RbCdSbBr5Cl (space group #1) / HSE06 hybrid DFT (remark: doubtful: it includes the strain energy of another functional's geometry) / energy of mixing from RbCdSbCl6 and RbCdSbBr6 in the P312 structure 0.137 meV/atom
Co2NiB (space group #5), point defect Pd_Ni, 1 out of 8 / HSE06 hybrid DFT (remark: doubtful: it includes the strain energy of another functional's geometry) / substitution energy 0.25 eV
CaMgTaN3 (space group P21/m), (100) surface, 11.5 Å film / HSE06 hybrid DFT / ionization energy 2.96 eV
Zr2PdNi3Al2 (space group #156) / optB88-vdW / density of states within about 0.4 eV of the Fermi level 0.631 states/eV per atom